Crystal & Space group & System & Method & Remark & Strain enthalpy (at 25% tensile strain) [meV/atom] & Strain enthalpy (at 27.5% tensile strain) [meV/atom] & Strain enthalpy (at 30% tensile strain) [meV/atom] & Strain enthalpy (at 32.5% tensile strain) [meV/atom] & Strain enthalpy (at 35% tensile strain) [meV/atom] & Strain enthalpy (at 37.5% tensile strain) [meV/atom] \\
\hline
Al2Pt & Fm-3m & fluorite-type structure, under a constant hydrostatic tension of 2 GPa, in tension along [100], other stresses relaxed, stress and strain counted from the hydrostatic state & DFT (r2SCAN) & past the first instability in r2SCAN & 244.0 & 294.1 & 348.5 & 407.3 & 470.7 & 538.0 \\